Computed values

- SnPdPtSi (space group Pmc21), biaxial ε_∥ = -1.5%, (010) plane: PET-OMat-S (machine-learned potential) volume 18 Å³/atom
- AlPN2 (space group R3m): MACE-MPA-0 (machine-learned potential) volume 11 Å³/atom
- Ga6N5P (space group Cm), +1.5% uniaxial strain along [010]: GFN1-xTB (tight binding) volume 15 Å³/atom
- FeTbP2 (space group P4/nmm): DFT-PBE volume 16 Å³/atom